DFT results

Within transition-state theory with Eckart tunneling on PW6B95-D3(BJ)//ωB97X-D3(BJ), the gas-phase reaction Hf(CH3O)(MeCp)2(CH3) + SiH3OSiOSiH3 → Hf(Si(CH3)(OSiH3)2)(CH3O)(MeCp)2 (second reactant: a molecular model of a twofold Si, which is a silylene; surface modeled: silica) (remark: not checked against measurements; overstated, as the saddle lies below the reactants) is found to have a log10 of the rate constant in cm³ molecule⁻¹ s⁻¹ (100 °C, high-pressure limit) of -14.5, a log10 of the rate constant in cm³ molecule⁻¹ s⁻¹ (200 °C, high-pressure limit) of -15.0, a log10 of the rate constant in cm³ molecule⁻¹ s⁻¹ (300 °C, high-pressure limit) of -15.3 and a log10 of the rate constant in cm³ molecule⁻¹ s⁻¹ (400 °C, high-pressure limit) of -15.5.
Within r²SCAN+rVV10//rev-vdW-DF2, dissociation of adsorbed SiH$_2$I$_2$ into SiHI$_2$* and H* on Si-terminated CoSi$_2$(111) bearing 1.3 ⁱPr-amd per nm² (1.49 nm² cell, iPr-amd: N,N'-diisopropylacetamidinate) (remark: the same calculation in rev-vdW-DF2 missed its lab check on clean surfaces' barriers; the barrier may be too low, as DFT didn't follow the whole path) is found to have an activation barrier from the adsorbed reactant of 0.52 eV, a reverse activation barrier from the separately adsorbed products of 1.59 eV and an energy of the transition state relative to the gas-phase reactant of -0.01 eV.
Within PBEsol on HSE06 geometries, a copper dopant on a boron site in boron nitride (#216) (charge -1, spin 1/2, about Cs symmetry, nucleus: B with 4 N at 1.51 to 1.59 Å, 2.58 Å from the atom with the most spin, mean of 2 alike, the lower in isotropic coupling's size of 2 such) is found to have an isotropic ¹¹B hyperfine coupling a of -2.26 MHz, an axial ¹¹B hyperfine coupling b (A∥ = a + 2b) of 0.94 MHz, a quadrupole coupling eQVzz/h of ¹¹B of -0.55 MHz and a net spin on the atom (in its Voronoi cell) of 0.003 electrons.
CoCp(CO)2 adsorbed on a free monolayer of MoS2, with one top S in 16 missing (coverage 0.72 per nm², reacted: split into CoC6H5O (unbound) and CO (on Mo), 1 Co-C bond opened and 1 Co-O bond formed) was studied in HSE06-D3//r²SCAN+rVV10 (remark: not checked against measurements; other products may be lower), where its reactive adsorption energy from the gas (negative if exothermic) equals -1.49 eV.